DFT results

At the r²SCAN level, Re on Si's site in ZrSiO4 (I41/amd) shows a distance from the Re atom to its nearest neighbour, O (charge +3) of 1.72 Å, a displacement of the Re atom from the lattice site (charge +3) of 0.01 Å, a distance from the Re atom to its nearest neighbour, O (charge +2) of 1.76 Å, a displacement of the Re atom from the lattice site (charge +2) of 0.00 Å, a distance from the Re atom to its nearest neighbour, O (charge +1) of 1.81 Å and a displacement of the Re atom from the lattice site (charge +1) of 0.01 Å.